First-principles data

According to AM05, intermetallic Mg4IrCu in I422, No. 97 (at 2.5 GPa) has an average volume per atom of 17.3 Å³/atom.